## YPd₂In [I4/mmm, tetragonal]
r²SCAN results
ΔHf: -0.83 eV per atom

## Nb₂O₃ [P1̄, triclinic]
r²SCAN results
ΔHf: -2.46 eV per atom

## Ba₃Sn₂As₄ [P2₁/c, monoclinic]
r2SCAN+rVV10 results
ΔHf: -1.02 eV per atom

## Ca2MnIn2As2Te2 [P63/mmc]
r2SCAN+rVV10 results
ΔHf: -0.95 eV per atom

## Ti₂MoSi₂ [P4/mbm, tetragonal]
r²SCAN results
ΔHf: -0.75 eV per atom

## Sr₃Al₁₀Si₂ [I4/mmm, tetragonal]
r²SCAN results
ΔHf: -0.25 eV per atom

## Hf2TaW2C5 [P3m1]
r²SCAN results
ΔHf: -0.57 eV per atom

## K₃NiO₂ [P4₁2₁2, tetragonal]
r²SCAN results
ΔHf: -1.17 eV per atom